DFT results

| Crystal | System | Theory | Remark | Nuclear quadrupole coupling constant C_Q of ¹⁷O [MHz] |
|---|---|---|---|---|
| amorphous InGaZnO4 (cooled at 3 K/ps) | O atom (bonded to 1 In and 2 Ga; 3.90 Å from the defect) at interstitial H (charge -1; as a hydroxyl; nearest metals Ga at 2.4 Å, In at 2.5 Å, Zn at 2.6 Å, In at 2.6 Å and Ga at 3.5 Å) | HSE06 on r2SCAN geometries | such values missed their lab check; a learned potential made the glass; metals trap two of the electrons, and in HSE06 such forms are almost never as stable as charge +1; includes a lasting rearrangement of the glass | 4.59 |